Calculated properties

At the r2SCAN+rVV10 level, the (10-11) facet of Sn2Cu2Mg2Sr [R-3m] (film 11.5 angstroms in thickness) shows a work function of 4.2 eV.
According to HSE06 hybrid DFT, Lu substituting for Y (6-fold site) in Y3CuO6 [P-1] (1 in 9) has a substitutional energy of 0.2 eV.
According to DFT (PBEsol), the (001) facet of Ir2MgO6 [P4_2/mnm] (film 4.6 angstroms in thickness) has a near-Fermi-level density of states (DOS, window half-width ≈ 0.2 eV) of 1.243 states/eV per atom.
According to DFT (PBEsol), Pt6VTa [P4/mmm] has a near-Fermi-level density of states (DOS, window half-width ≈ 0.4 eV) of 0.811 states/eV per atom, a spin polarization near the Fermi level of 67.88 % and a highest spin magnetic moment among all atomic sites of 1.857 μ_B.
According to HSE06 hybrid DFT, SnBaO2 [Pmmn] has an average distance from each atom to its closest neighbor of 2.147 Å, a b-axis lattice constant of 6.394 Å, a cell parameter along the c axis of 7.718 Å and an average nearest-neighbor distance around Ba (CN = 6) of 2.709 Å.
According to HSE06 hybrid DFT, a neutral Zn vacancy (4-fold site) in Ba2Au4Zn3Ga [P-4m2] (30-atom cell) has a near-Fermi-level density of states (DOS, window half-width ≈ 0.4 eV) of 0.415 states/eV per atom.
According to DFT-LDA, a two-dimensional crystal of Mo3TaS4Se4 [Pm] (thickness of 2 layers) has a near-Fermi-level density of states (DOS, window half-width ≈ 0.2 eV) of 0.328 states/eV per atom.
According to SG4, Sc2ZnAl3 [P63/mmc] has a near-Fermi-level density of states (DOS, window half-width ≈ 0.4 eV) of 0.691 states/eV per atom.